Simulation summary

The reaction O-[C5H13O2Si]* + MoOCl4 → O-MoCl4(O[C5H13O2Si])* at a full inhibitor layer of trimethoxy(propyl)silane (bound by Si(nPr)(OMe)3 + H* → SiC5H13O2* + CH4O; 2.8 per nm²), less one molecule per cell, on amorphous SiO2 with 4.1 OH per nm² (1.45 nm² cell) was studied in rev-vdW-DF2//r2SCAN+rVV10 (remark: not checked against measurements; one patch of a glass that a learned potential made; the slab has a lower form), where its reaction energy to the adsorbed products, relative to the separated reactants equals 0.07 eV. the reaction CCN* → C2* + N* on Ni-terminated δ-Ni2Si(100) (axes b < a < c) was studied in RPBE//rev-vdW-DF2 (remark: not checked against measurements), where its surface reaction energy ΔE, each adsorbate in its own cell equals 0.39 eV. the surface reaction CH3C(CH2)CH2_ads → CH3C(CH)CH2_ads + H_ads on RhAl(110), Al/Rh termination was studied in rev-vdW-DF2 (remark: not checked against measurements), where its surface reaction energy ΔE, each adsorbate in its own cell equals 0.35 eV. Within r2SCAN+rVV10//rev-vdW-DF2, the reaction CHOH* → HCO* + H* on Ru/Si-terminated CsCl-type RuSi(110) (remark: not checked against measurements) is found to have a surface reaction energy ΔE, each adsorbate in its own cell of -0.16 eV. Ti(C2H4)Br3* → TiBr3* + C2H4* on Al-terminated Al3Ti(110) was studied in RPBE//rev-vdW-DF2 (remark: this method puts whole depositions too far uphill; the program warned about an electronic state), where its surface reaction energy ΔE, each adsorbate in its own cell equals 0.32 eV. The reaction O-H* + Hf(NMe2)4 → O-Hf(NMe2)3* + HNMe2 (Hf(NMe2)4 = tetrakis(dimethylamido)hafnium) at a full inhibitor layer of aniline (bound by aniline + OH* → C6H6N* + H2O; 4.2 per nm²), less one molecule per cell, on amorphous HfO2 with 6.7 OH/nm² (1.19 nm² periodic slab model) was studied in r2SCAN+rVV10 (remark: not checked against measurements; a surface atom is drawn up, over an unknown barrier; one patch of a glass that a learned potential made), where its reaction energy to the adsorbed products, relative to the separated reactants equals -0.71 eV and its reaction energy to the fully separated products, referenced to the separated reactants equals -0.11 eV. the reaction CH3CH* → CH3* + CH* on Mo(321) was studied in optB88-vdW//rev-vdW-DF2 (remark: not checked against measurements), where its surface reaction energy ΔE, each adsorbate in its own cell equals -0.85 eV. adsorbed MoO(OH) + adsorbed H → adsorbed MoO + adsorbed H2O on Si-terminated tetragonal MoSi2(112) was studied in optB88-vdW//rev-vdW-DF2 (remark: this method puts whole depositions too far uphill), where its surface reaction energy ΔE, each adsorbate in its own cell equals 1.23 eV.